DFT results

Calculations on In₃GaSb₂Bi₂ in C2 with DFT (r2SCAN) yield an average distance between In and its 4 nearest neighbours of 2.879 Å and an average distance between Ga and its 4 nearest neighbours of 2.720 Å.
With DFT (r2SCAN), we obtain for La₁₄YAl in P4/mmm an average DOS within approximately ±0.4 eV of the Fermi level of 1.437 states/eV per atom.
Calculations on TiNb₂Ga₄ in I4/mmm with MACE-MPA-0 (machine-learned potential) yield an elastic constant C44 of 12.16 GPa, a νH of 0.376, a longitudinal sound velocity vl (polycrystalline) of 4.875 km s⁻¹, a polycrystalline transverse sound velocity of 2.170 km s⁻¹ and a ΘD (elastic) of 286.1 K.
With PET-OMat-S (machine-learned potential), we obtain for Zr₄SnSiGe₂ in Cm a bulk modulus of 116 GPa.